Calculated properties

At the rev-vdW-DF2 level, the GaEt3 + clean Cu(100) adsorption system (not dissociated, surface concentration 0.99E14 cm-2) (remark: partly dissociated, with a bond stretched by over 18%) shows a shortest bond from adsorbate Ga to surface Cu of 2.54 angstrom.